Q: What does r²SCAN give for vanadium on the C site in Si2CN4 (Aea2, No. 41) (remark: this charge state isn't settled)?
A: The minimum V–N interatomic distance in charge state -1 is 1.69 Å and the magnitude of the V displacement from its lattice site for defect charge -1 is 1.22 Å.